Computed values

GeTaCSn (Pmm2) / DFT-PBEsol / density of electronic states g(E) within roughly 0.2 eV on either side of the Fermi level 0.571 states/eV per atom / average electron speed at the Fermi level 4.614 10⁵ m/s
ZnPbSe2 (No. 156) / DFT (LDA) (remark: doubtful: it includes the strain energy of another functional's geometry) / enthalpy of formation -0.4 eV per atom
GaCe2Sb4As (No. 107), -3.6% (001) biaxial strain, out-of-plane dimension fixed / DFT-r2SCAN / mean nearest-neighbour (NN) spacing 3.022 Å / min. As–1NN distance 3.021 Å / d_max from As to its first coordination shell 3.414 Å
Si2Mo2CN (No. 65) / rSCAN / density of electronic states g(E) within roughly 0.2 eV on either side of the Fermi level 0.521 states/eV per atom
beta-trisilicon tetranitride (No. 176) / revPBE+D3(BJ) / theoretical band gap E_g 4.4 eV; vs observed: Si3N4 (amorphous): band gap 5.0 eV (approximate value)
CuAu-I-type GaAs0.5Sb0.5, [001] axis strained uniaxially by -0.5% / DFT-PBEsol / theoretical band gap E_g 0.0 eV; vs observed: unstrained GaAs0.5Sb0.5 (alloy, F-43m): band gap 0.81 eV
Ti3Sr2BaO9 (No. 164), +0.5% equibiaxial strain in (0001) / mBJ / hole effective mass m_h* harmonically averaged over directions 1.361 mₑ
NiKPS4 (No. 136), +3% equibiaxial strain in (001) / HSEsol / theoretical lowest direct band-gap energy E_dir 2.851 eV